Computed values

Crystal  System  Method  Reaction entropy change ΔS at 298 K and a pressure of 1 bar [J/(mol K)]  ZPE contribution to the enthalpy of reaction [kJ mol⁻¹]
the gas-phase reaction SiCl3(CH2CH2CH3) + cyclo[OSiH2OSiH2OSiH2] → SiCl2(CH2CH2CH3)(OSiH2OSiH2OSiH2Cl)  second reactant: a molecular model of a siloxane ring of three Si; surface modeled: silica  ωB97X-D3(BJ)  -153.9  2.3